Calculated properties

HSE gives Cr$_{\mathrm{C}}$ in diamond (carbon) (net charge: -1, unpaired electrons: 1) (remark: rough, as its electronic state depends on the k-points) a Cr–C distance to the 4 nearest C neighbors of 1.76 Å and a spring constant along the Cr–C axis for each of the 4 nearest C atoms of 29.6 eV/Å².